Compound & Space group & Method & Result \\
\hline
Zr$_{2}$N$_{2}$Se & P6$_{3}$/mmc, No. 194 & HSE06 & volume 15.1 Å³/atom \\
zinc tin selenide (Zn$_{3}$SnSe$_{4}$) & I-42m, No. 121 & AM05 & energy of formation -0.47 eV/atom \\